Computed values

tetragonal Sc₄Si₂N (No. 139); PET-OMat-S (machine-learned potential); elastic modulus C44: 42.75 GPa; Poisson's ratio (Hill): 0.245; longitudinal sound speed in the polycrystalline material: 7.374 km/s; aggregate shear-wave velocity VS: 4.285 km/s; Debye temperature (elastic): 538.4 K
Mg2PdAl (P63/mmc); EAM (force field); elastic modulus C44: 18.89 GPa; Poisson's ratio (Hill): 0.367; longitudinal sound speed in the polycrystalline material: 4.760 km/s; aggregate shear-wave velocity VS: 2.183 km/s; Debye temperature (elastic): 269.5 K
tetragonal Na₂CdGeS₄ (No. 121); PET-MAD-S 1.6 (machine-learned potential); elastic modulus C44: 5.18 GPa; Poisson's ratio (Hill): 0.393
tetragonal ScS₄ (No. 124); PBEsol; elastic modulus C44: 24.99 GPa; Poisson's ratio (Hill): 0.212; longitudinal sound speed in the polycrystalline material: 5.860 km/s; aggregate shear-wave velocity VS: 3.543 km/s; Debye temperature (elastic): 435.3 K
rhombohedral HfZn₃Ga₃ (No. 166); PET-MAD-S 1.6 (machine-learned potential); elastic modulus C44: 36.85 GPa; Poisson's ratio (Hill): 0.264; longitudinal sound speed in the polycrystalline material: 4.337 km/s; aggregate shear-wave velocity VS: 2.457 km/s; Debye temperature (elastic): 311.4 K
4H-carborundum; GFN1-xTB (tight binding); elastic modulus C44: 114.0 GPa; Poisson's ratio (Hill): 0.229; HV (empirical estimate): 20.39 GPa; longitudinal sound speed in the polycrystalline material: 11.41 km/s; aggregate shear-wave velocity VS: 6.768 km/s; Debye temperature (elastic): 994.6 K [experimental value: C44 = 163 GPa (4H, 300 K), Poisson's ratio = 0.14 (4H), Knoop hardness = 23.9 GPa (4-layer polytype, ceramic, 300 g load, mixed 4H/6H, powder with 0.98 wt% O, 3.12 g/cm3), longitudinal speed of sound = 13.5 km/s (4H), Debye temperature = 1300 K (4H, 300 K); SiC (phase not stated): transverse speed of sound = 7.43 km/s (ultrasonic)]
TiFeBC (P4/nmm); MACE-MPA-0 (machine-learned potential) (remark: not the ground state); elastic modulus C44: 93.31 GPa; Poisson's ratio (Hill): 0.289; longitudinal sound speed in the polycrystalline material: 7.944 km/s; aggregate shear-wave velocity VS: 4.326 km/s; Debye temperature (elastic): 679.1 K
rhombohedral Y₄SeO₂ (No. 166); MACE-MPA-0 (machine-learned potential); elastic modulus C44: 49.61 GPa; Poisson's ratio (Hill): 0.258; longitudinal sound speed in the polycrystalline material: 5.262 km/s; aggregate shear-wave velocity VS: 3.006 km/s; Debye temperature (elastic): 367.7 K
Ca3Ag2Zn2P4 (P-3m1); PET-OMat-S (machine-learned potential); elastic modulus C44: 32.24 GPa; Poisson's ratio (Hill): 0.261; longitudinal sound speed in the polycrystalline material: 5.114 km/s; aggregate shear-wave velocity VS: 2.908 km/s; Debye temperature (elastic): 350.9 K
gamma-TiAl (P4/mmm); PET-OMAD-S (machine-learned potential); elastic modulus C44: 109.6 GPa; Poisson's ratio (Hill): 0.255; longitudinal sound speed in the polycrystalline material: 6.952 km/s; aggregate shear-wave velocity VS: 3.987 km/s; Debye temperature (elastic): 525.7 K [experimental value: TiAl (γ, P4/mmm): Poisson's ratio = 0.238]
trigonal Cd₄Hg₂S₅Se (No. 156); Stillinger-Weber (force field); elastic modulus C44: 29.58 GPa; Poisson's ratio (Hill): 0.269; longitudinal sound speed in the polycrystalline material: 4.203 km/s; aggregate shear-wave velocity VS: 2.364 km/s; Debye temperature (elastic): 266.4 K
tetragonal Mn₄Co₂GaSi (No. 115); PET-OMat-S (machine-learned potential); elastic modulus C44: 136.6 GPa; Poisson's ratio (Hill): 0.264; longitudinal sound speed in the polycrystalline material: 6.420 km/s; aggregate shear-wave velocity VS: 3.638 km/s; Debye temperature (elastic): 533.5 K
rhombohedral AgVF₆ (No. 148); PET-MAD-S 1.6+D3(BJ) (machine-learned potential); elastic modulus C44: 11.47 GPa; Poisson's ratio (Hill): 0.348; longitudinal sound speed in the polycrystalline material: 2.874 km/s; aggregate shear-wave velocity VS: 1.388 km/s; Debye temperature (elastic): 195.6 K
tetragonal La₂TiN₂Se₂ (No. 139); PBEsol; elastic modulus C44: 47.06 GPa; Poisson's ratio (Hill): 0.247; longitudinal sound speed in the polycrystalline material: 5.354 km/s; aggregate shear-wave velocity VS: 3.103 km/s; Debye temperature (elastic): 390.1 K
CuAs2PtO6 (R3); MACE-MPA-0 (machine-learned potential); elastic modulus C44: 4.61 GPa; Poisson's ratio (Hill): 0.369; longitudinal sound speed in the polycrystalline material: 2.811 km/s; aggregate shear-wave velocity VS: 1.282 km/s; Debye temperature (elastic): 179.9 K
CrAl5 (P-62m); SevenNet-0 (machine-learned potential); elastic modulus C44: 25.53 GPa; Poisson's ratio (Hill): 0.360; longitudinal sound speed in the polycrystalline material: 6.083 km/s; aggregate shear-wave velocity VS: 2.841 km/s; Debye temperature (elastic): 385.9 K
CuMg5 (P4/mmm); SevenNet-0 (machine-learned potential); elastic modulus C44: 14.57 GPa; Poisson's ratio (Hill): 0.367; longitudinal sound speed in the polycrystalline material: 5.023 km/s; aggregate shear-wave velocity VS: 2.300 km/s; Debye temperature (elastic): 282.4 K
Fe5Co2Pd (R3m); EAM (force field); elastic modulus C44: 58.84 GPa; Poisson's ratio (Hill): 0.335; longitudinal sound speed in the polycrystalline material: 5.643 km/s; aggregate shear-wave velocity VS: 2.812 km/s; Debye temperature (elastic): 411.8 K
trigonal HfTa₂SiC₄ (No. 156); PET-MAD-S 1.6 (machine-learned potential); elastic modulus C44: 87.14 GPa; Poisson's ratio (Hill): 0.305; longitudinal sound speed in the polycrystalline material: 5.730 km/s; aggregate shear-wave velocity VS: 3.034 km/s; Debye temperature (elastic): 423.2 K
tetragonal FeCo₃Ni₁₂ (No. 123); EAM (force field); elastic modulus C44: 119.1 GPa; Poisson's ratio (Hill): 0.307; longitudinal sound speed in the polycrystalline material: 5.610 km/s; aggregate shear-wave velocity VS: 2.958 km/s; Debye temperature (elastic): 442.9 K
rhombohedral Hf₅Cr₂N₃ (No. 166); PET-OMat-S (machine-learned potential); elastic modulus C44: 67.73 GPa; Poisson's ratio (Hill): 0.276; longitudinal sound speed in the polycrystalline material: 4.701 km/s; aggregate shear-wave velocity VS: 2.615 km/s; Debye temperature (elastic): 353.6 K
trigonal Pd₂AuCoSn₄ (No. 164); MACE-MPA-0 (machine-learned potential); elastic modulus C44: 44.28 GPa; Poisson's ratio (Hill): 0.356; longitudinal sound speed in the polycrystalline material: 3.664 km/s; aggregate shear-wave velocity VS: 1.730 km/s; Debye temperature (elastic): 212.1 K
trigonal Fe₃Co₂Ni₅ (No. 156); EAM (force field); elastic modulus C44: 44.40 GPa; Poisson's ratio (Hill): 0.337; longitudinal sound speed in the polycrystalline material: 5.104 km/s; aggregate shear-wave velocity VS: 2.530 km/s; Debye temperature (elastic): 378.2 K
tetragonal CaPt₂Al (No. 123); SevenNet-l3i5 (machine-learned potential); elastic modulus C44: 45.70 GPa; Poisson's ratio (Hill): 0.412; longitudinal sound speed in the polycrystalline material: 3.732 km/s; aggregate shear-wave velocity VS: 1.442 km/s; Debye temperature (elastic): 187.2 K